First-principles data

Within r2SCAN, dissolved Sc in hafnium diboride (P6/mmm, No. 191) (rich limits set by the pure elements or spontaneous vacancies, ignoring other compounds) (remark: this method missed its lab check; may not be converged with the cell's size; this route is in doubt) is found to have an activation energy for Hf-vacancy-mediated diffusion at equilibrium under Hf-rich conditions, referenced to the most stable site of 11.31 eV and an equilibrium activation energy for diffusion by the Hf vacancy mechanism, relative to its most stable site (B-rich limit) of 8.10 eV.